According to r²SCAN, HfNi3H (Pm-3m) (remark: the magnetic order is undecided) has a largest atomic moment of 0.16 μB, a magnetisation of 0.14 T, a size of the spin polarisation at Fermi level of 3 % and a lead of parallel spins over the best other order of 1 meV per magnetic atom.

At the r²SCAN+U+rVV10 level, Co3TeO5 (P3121) (remark: the magnetic order is undecided) shows a largest atomic moment of 2.56 μB, a magnetisation of 0.11 T and a lead of parallel spins over the best other order of -32 meV per magnetic atom.

At the HSE06 level, BaSrPrSbO6 (F-43m) (remark: 4f levels left out) shows a computed band gap of 5.33 eV.

According to rev-vdW-DF2, Zr2CI2 (R-3m) has an energy of formation of -0.98 eV per atom.

According to r²SCAN+rVV10, WMoN4 (Pmmn) has a density of 9.86 g/cm³, an energy above competing phases of 44 meV/atom and a cohesive energy of 6.06 eV/atom.

At the r²SCAN level, Ag2SiO3 (Cmc21) shows a density of 6.02 g/cm³ and an energy above competing phases of 48 meV/atom. Measurements on Ag2SiO3 (orthorhombic, P212121) find a density of 6070 kg/m³.

At the r²SCAN level, Ba2HfReN5 (Imma) (remark: the magnetic order is undecided) shows a net moment of 0.00 μB per atom.

According to r²SCAN, FeCoAl2 (P4/mmm) has a largest atomic moment of 2.09 μB, a magnetisation of 0.00 T, a size of the spin polarisation at Fermi level of 0.00 % and a lead of parallel spins over the best other order of -14.8 meV per magnetic atom.